{"compound": "amorphous SiO2 with 4.1×10¹⁴ OH/cm²", "system": "reaction O-H* + BuCHCH2 → O-(BuCHCH2·H)* (BuCHCH2 = 1-hexene), 1.45 nm² surface unit cell", "method": "HSE06-D3(BJ)//r²SCAN+rVV10", "remark": "r2SCAN+rVV10 missed its lab check on barriers; a higher saddle may lie on the way; an unconfirmed saddle; one patch of a glass that a learned potential made; the slab has a lower form", "activation energy Ea referenced to the adsorbed state [eV]": 1.65, "apparent activation energy relative to the separated reactants [eV]": 0.83}